DFT results

r2SCAN meta-GGA predicts that Al$_3$NP$_2$ in P3m1 has an average volume per atom of 16.8 Å3/atom.